Simulation summary

* NbWIr3Co3 intermetallic (Amm2, no. 38), Cu_Ir (site 1 of 2), 1 of 12 replaced: SOGGA (remark: doubtful: it includes the strain energy of another functional's geometry) substitutional energy 0.9 eV
* CaNi3Ag2 intermetallic (Cmmm, no. 65): r2SCAN calculated E_gap 0.0 eV
* LaYP2 (R-3m): r2SCAN unit-cell parameter a 4.156 Å, lattice constant c 20.36 Å, crystal density 4.739 g cm⁻³, average nearest-neighbor distance 2.913 Å, minimum atomic pair distance r_min 2.886 Å
* Mg2ScPd2 intermetallic (P-3m1, no. 164): HSE06 calculated E_gap 0.0 eV
* Co3Zn2Ge2 (R-3m), (0001) surface, 19.3 Å film: HSE06 (remark: doubtful: it includes the strain energy of another functional's geometry) surface energy 1.3 J m⁻²
* Ca3Mg2Al7 intermetallic (C2/m, no. 12), (100) face, 4.6 Å thick layer: LDA (remark: doubtful: it includes the strain energy of another functional's geometry) surface energy 1.0 J m⁻²
* Ag2In (Pnma), neutral C interstitial, 24-atom cell: r2SCAN electronic DOS in a window of about ±0.4 eV centered on the Fermi energy 0.265 states/eV per atom
* FeCu4Se4 (iron copper selenide) (I-42m, no. 121): rMS-RPBEl net magnetization 0.4 μB per atom
* r-TiAl2, Pd_Ti, 1 of 8 replaced: BEEF-vdW electronic DOS in a window of about ±0.4 eV centered on the Fermi energy 0.482 states/eV per atom
* Ru4Cu3O12 (Im-3): HSE06 electronic DOS in a window of about ±0.4 eV centered on the Fermi energy 0.248 states/eV per atom
* TiV4W intermetallic (F-43m, no. 216), Cr_W, 1 of 4 replaced: r2SCAN unit-cell parameter a 6.987 Å, ⟨d⟩ from the doped site to its 16 NNs 2.915 Å, per-atom volume change ΔV/V_0 -0.869 %
* Ta4CN3 (P-6m2), As substituting for N (site 1 of 2), 1 in 12: r2SCAN electronic DOS in a window of about ±0.4 eV centered on the Fermi energy 0.352 states/eV per atom
* WPt3Cu2 intermetallic (P4/mmm, no. 123), (110) face, 5.9 Å thick layer: MS-PBEl work function 5.0 eV
* K2Na2OBr2 (I4/mmm, no. 139): PBEsol average electron effective mass 0.36 mₑ
* SrCuGaSi2 (strontium copper gallium silicide) (I-4m2, no. 119): r2SCAN-L electronic DOS in a window of about ±0.4 eV centered on the Fermi energy 0.202 states/eV per atom
* Y4ScS5 (yttrium scandium sulfide) (I4/mmm, no. 139), neutral V_S (next to 1 Sc and 5 Y), 50-atom cell, μ_i = μ_i(pure element): PBEsol ΔE_f 4.1 eV